Computed values

BaGeO₃ [Cmcm, No. 63] / r2SCAN / shear modulus μ: 30 GPa / modulus of elasticity: 78 GPa
K₂PtO₂ [I4/mmm, No. 139] / r2SCAN+rVV10 / shear modulus μ: 17 GPa / modulus of elasticity: 44 GPa
Na₄Bi₃TaO₁₂ [R3̄, No. 148] / r2SCAN / shear modulus μ: 34 GPa / modulus of elasticity: 88 GPa
RhZr₂Te₆ [C2/m, No. 12] / r2SCAN / shear modulus μ: 9 GPa / modulus of elasticity: 24 GPa
Li₂ZnGeS₄ [Pc, No. 7] / r2SCAN / shear modulus μ: 22 GPa / modulus of elasticity: 57 GPa
HfAs₂O₇ [C2, No. 5] / r2SCAN / shear modulus μ: 47 GPa / modulus of elasticity: 121 GPa
CdInBr₃ [Cmcm, No. 63] / r2SCAN+rVV10 / shear modulus μ: 11 GPa / modulus of elasticity: 29 GPa
beta-NaFeO2-type LiGaSe₂ / r2SCAN / shear modulus μ: 19 GPa / modulus of elasticity: 50 GPa
BaY₃Si₄ [Pmmn, No. 59] / r2SCAN / shear modulus μ: 24 GPa / modulus of elasticity: 61 GPa
Li₂Ni₂Mo₃O₁₂ [C2/c, No. 15] / r2SCAN+U / shear modulus μ: 22 GPa / modulus of elasticity: 60 GPa
AcZr₂N₃ [P3̄m1, No. 164] / r2SCAN / shear modulus μ: 133 GPa / modulus of elasticity: 323 GPa
ScPdB₃ [P6̄m2, No. 187] / PBEsol / shear modulus μ: 118 GPa / modulus of elasticity: 297 GPa
CrB₆O₁₂ [R3̄, No. 148] / r2SCAN+rVV10 / shear modulus μ: 33 GPa / modulus of elasticity: 84 GPa
TlAgMgCdSe₄ [P4̄2c, No. 112] / r2SCAN / shear modulus μ: 14 GPa / modulus of elasticity: 39 GPa
TmNi2P2 [I4/mmm] / r2SCAN / shear modulus μ: 92 GPa / modulus of elasticity: 232 GPa
V₂O₃(SO₄)₂ [P2₁/c, No. 14] / r2SCAN / shear modulus μ: 24 GPa / modulus of elasticity: 62 GPa
Ti₂Pt₂C [P3̄m1, No. 164] / r2SCAN / shear modulus μ: 76 GPa / modulus of elasticity: 204 GPa
Tl₈Ru₈O₂₇ [P4̄m2, No. 115] / r2SCAN / shear modulus μ: 81 GPa / modulus of elasticity: 208 GPa
MgHfIr₂ [Fm3̄m, No. 225] / r2SCAN / shear modulus μ: 108 GPa / modulus of elasticity: 276 GPa
TiSnO₄ [P2/c, No. 13] / r2SCAN / shear modulus μ: 97 GPa / modulus of elasticity: 253 GPa
alluaudite-type NaCdIn₂(PO₄)₃ / r2SCAN+rVV10 / shear modulus μ: 44 GPa / modulus of elasticity: 113 GPa
Fe₂Pd₅Pt₂ [Cm, No. 8] / r2SCAN / shear modulus μ: 66 GPa / modulus of elasticity: 178 GPa
LiCo2Al [I4/mmm] / r2SCAN / shear modulus μ: 70 GPa / modulus of elasticity: 176 GPa
Ac8Pd9Se12 [I-42d] / r2SCAN / shear modulus μ: 26 GPa / modulus of elasticity: 69 GPa
Ag₂Hg₂SiSe₃S₂ [C2, No. 5] / r2SCAN / shear modulus μ: 14 GPa / modulus of elasticity: 37 GPa
Sr5PbIr4O18 [P1] / r2SCAN / shear modulus μ: 30 GPa / modulus of elasticity: 79 GPa
ZrGe8Si3Se24 [C2] / r2SCAN+rVV10 / shear modulus μ: 13 GPa / modulus of elasticity: 32 GPa
Ti4TcO10 [I41/a] / r2SCAN / shear modulus μ: 62 GPa / modulus of elasticity: 169 GPa
CsHf₂Te₃Se [P2₁/m, No. 11] / r2SCAN+rVV10 / shear modulus μ: 15 GPa / modulus of elasticity: 39 GPa
MgTiGe3O9 [R-3] / r2SCAN / shear modulus μ: 128 GPa / modulus of elasticity: 323 GPa
VMn5Sn10Sb2 [F222] / r2SCAN+rVV10 / shear modulus μ: 37 GPa / modulus of elasticity: 93 GPa
Rb5LaBi4Te10 [C2/m] / r2SCAN+rVV10 / shear modulus μ: 16 GPa / modulus of elasticity: 41 GPa